DFT results

At the MACE-MPA-0 (machine-learned potential) level, Hf3Mo2C2N3 in R3m shows a lowest zone-centre optic mode frequency (negative when imaginary) of 64.89 cm-1. At the PET-MAD-S 1.6 (machine-learned potential) level, Cd$_{5}$Hg$_{3}$Se$_{6}$Te$_{2}$ in R3m shows a lowest zone-centre optic mode frequency (negative when imaginary) of 13.13 cm-1. According to HSE06, LuNb$_{2}$Al$_{4}$ intermetallic in I4/mmm has a lowest zone-centre optic mode frequency (negative when imaginary) of 98.75 cm-1. According to MACE-MPA-0 (machine-learned potential), MnAu$_{6}$Zn intermetallic in C2/m has a lowest zone-centre optic mode frequency (negative when imaginary) of 35.28 cm-1. According to MACE-MPA-0 (machine-learned potential), BePb$_{2}$SnTe$_{4}$ (beryllium lead tin telluride) in P2/m has a lowest zone-centre optic mode frequency (negative when imaginary) of -268.0 cm-1. At the optB86b-vdW level, VMo$_{3}$ intermetallic in Fm$\bar{3}$m shows a lowest zone-centre optic mode frequency (negative when imaginary) of 221.2 cm-1, a reflectivity at 589 nm of 61.85 %, a refractive index at 589 nm of 3.981, an extinction coefficient at 589 nm of 4.115, a refractive index at 193 nm of 0.664 and an extinction coefficient at 193 nm of 2.985. At the PBEsol level, Mg$_{3}$BeN$_{2}$O in P4/mmm shows a lowest zone-centre optic mode frequency (negative when imaginary) of 178.0 cm-1. According to PET-OMat-S (machine-learned potential), Gd$_{2}$S$_{2}$Te in P$\bar{3}$m1 has a lowest zone-centre optic mode frequency (negative when imaginary) of 64.99 cm-1. At the PET-OMat-S (machine-learned potential) level, Fe$_{2}$NiPb intermetallic in P4/mmm shows a lowest zone-centre optic mode frequency (negative when imaginary) of 78.11 cm-1. According to LDA, VNi intermetallic in P4/mmm has a lowest zone-centre optic mode frequency (negative when imaginary) of 207.3 cm-1. At the PET-MAD-S 1.6 (machine-learned potential) level, Li$_{2}$HgGeS$_{2}$Se$_{2}$ in Fmm2 shows a lowest zone-centre optic mode frequency (negative when imaginary) of 44.53 cm-1. At the PBEsol level, Mg$_{2}$Pt$_{9}$Au intermetallic in P4/mmm shows a lowest zone-centre optic mode frequency (negative when imaginary) of 54.18 cm-1. According to vdW-DF-C09, SiH$_{8}$ in I$\bar{4}$m2 (2 GPa) has a lowest zone-centre optic mode frequency (negative when imaginary) of -33.55 cm-1. According to PBEsol, NiMoF$_{6}$ (nickel molybdenum fluoride) in R$\bar{3}$ has a lowest zone-centre optic mode frequency (negative when imaginary) of 119.1 cm-1. At the PET-OMat-S (machine-learned potential) level, YNi$_{2}$Sb (yttrium nickel antimonide) in P6$_{3}$/mmc shows a lowest zone-centre optic mode frequency (negative when imaginary) of 79.29 cm-1. At the PET-OMat-S (machine-learned potential) level, Nb$_{2}$TaVSn$_{4}$Sb$_{4}$ in I4mm shows a lowest zone-centre optic mode frequency (negative when imaginary) of 54.09 cm-1.